DFT results

| crystal | symmetry | functional | μ_0M [T] | spin polarization at E_F [%] |
|---|---|---|---|---|
| intermetallic Zr4V3Mn5 | Amm2 | r2SCAN | 0.28 | -14 |